Simulation summary

| Compound | Space group | System | Functional | Result |
|---|---|---|---|---|
| CaLaAg4 | Imm2 | - | DFT (r2SCAN) | r2SCAN-calculated adhesion work of the interface with (0001) sapphire 2.13 J/m^2; wetting ratio on sapphire(0001) (r2SCAN) 1.18 |
| Rh7Ir2 | P-31m | - | DFT (r2SCAN) | r2SCAN-calculated adhesion work of the interface with (0001) sapphire 1.52 J/m^2; interfacial energy with sapphire(0001) (r2SCAN) 2.63 J/m^2; wetting ratio on sapphire(0001) (r2SCAN) 0.34 |
| Pd$_{6}$Cu$_{3}$Sn | P2$_{1}$/m, No. 11 | - | DFT (r2SCAN) | r2SCAN-calculated adhesion work of the interface with (0001) sapphire 0.79 J/m^2 |
| Al | Fm-3m | - | DFT (r2SCAN) | r2SCAN-calculated adhesion work of the interface with (0001) sapphire 0.66 J/m^2 |
| body-centered cubic sodium | - | - | DFT (r2SCAN) | r2SCAN-calculated adhesion work of the interface with (0001) sapphire 1.03 J/m^2; interfacial energy with sapphire(0001) (r2SCAN) 1.09 J/m^2; wetting ratio on sapphire(0001) (r2SCAN) 2.20 |
| WC-type zirconium monotelluride | - | partner: sapphire(0001), face: (1 0 0) | DFT (r2SCAN) | r2SCAN-calculated adhesion work of the interface with (0001) sapphire 1.73 J/m^2; wetting ratio on sapphire(0001) (r2SCAN) 0.67 |
| NbGe | P2$_{1}$3, No. 198 | - | DFT (r2SCAN) | r2SCAN-calculated adhesion work of the interface with (0001) sapphire 1.13 J/m^2 |
| Li$_{2}$ThPt$_{2}$ | R$\bar{3}$m, No. 166 | - | DFT (r2SCAN) | r2SCAN-calculated adhesion work of the interface with (0001) sapphire 1.72 J/m^2; interfacial energy with sapphire(0001) (r2SCAN) 0.97 J/m^2; wetting ratio on sapphire(0001) (r2SCAN) 1.07 |